DFT results

r²SCAN+D3(BJ) predicts that BiY3O2S4 in Cm (remark: doubtful: it includes the strain energy of another functional's geometry) has an energy of mixing from Bi2OS2 and Y2OS2 in the Ibam structure of 8.218 meV/atom.